DFT results

4H-SiC, Pd replacing Si (Pd_Si), 4H polytype, charge -2, spin 1, on the hexagonal site of Si, about C3v symmetry, nucleus: C with 4 Si at 1.87 to 1.90 Å, 4.77 Å from the atom with the most spin, mean of 6 alike; hybrid DFT (HSE06) (remark: the ground state is unsure); principal ¹³C hyperfine value (smallest in size) 6.99 MHz; principal ¹³C hyperfine value (middle in size) 7.05 MHz; principal ¹³C hyperfine value (largest in size) 11.3 MHz; core-polarization part of the isotropic ¹³C hyperfine coupling -1.34 MHz
C (space group Fd-3m), Sb on C's site, charge 0, spin 1/2, about C3v symmetry, nucleus: C with 3 C at 1.51 Å and 1 Sb at 1.89 Å, 1.89 Å from the atom with the most spin; hybrid DFT (HSE06) (remark: the cell is far too small for this state); principal ¹³C hyperfine value (smallest in size) 44.9 MHz; principal ¹³C hyperfine value (middle in size) 44.9 MHz; principal ¹³C hyperfine value (largest in size) 47.4 MHz; core-polarization part of the isotropic ¹³C hyperfine coupling 0.11 MHz
alpha-Al2O3 (space group R-3c), C on Al's site next to Mg on Al's site, charge +2, spin 1, about C1 symmetry, nucleus: C with 3 O at 1.29 to 1.30 Å, part of the defect, 2.83 Å from the atom with the most spin; hybrid DFT (HSE06); principal ¹³C hyperfine value (smallest in size) -0.38 MHz; principal ¹³C hyperfine value (middle in size) -0.88 MHz; principal ¹³C hyperfine value (largest in size) 1.05 MHz; core-polarization part of the isotropic ¹³C hyperfine coupling -0.10 MHz
wurtzite AlN (space group P63mc), C on N's site next to Li on Al's site, charge -2, spin 1/2, about C3v symmetry, nucleus: C with 3 Al at 1.89 Å and 1 Li at 2.21 Å, part of the defect and with the most spin; hybrid DFT (HSE06); principal ¹³C hyperfine value (smallest in size) -16.4 MHz; principal ¹³C hyperfine value (middle in size) -16.4 MHz; principal ¹³C hyperfine value (largest in size) 164 MHz; core-polarization part of the isotropic ¹³C hyperfine coupling -67.3 MHz